{"formula": "tetragonal Pb4CGe3", "sg": "P-4m2, no. 115", "xc": "rev-vdW-DF2", "density of states within about 0.2 eV of the Fermi energy [states/eV per atom]": 0.265}